DFT results

crystal & space group & case & functional & distance from the dopant's acceptor transition level to the nearer of the VBM and CBM [eV] \\
\hline
CuK$_2$NbOTe$_3$ & P2$_1$/c & Sb atom occupying a Te lattice site (Sb$_{Te}$) & derived from HSE06, and from the study of a defect (r2SCAN, against HSE06's band edges, with one trapped carrier's self-interaction removed) & 0.83 \\